First-principles data

Within DFT-HSE06, Zn2Cd3S3Se2 (Imm2) is found to have a formation enthalpy of -0.79 eV atom⁻¹.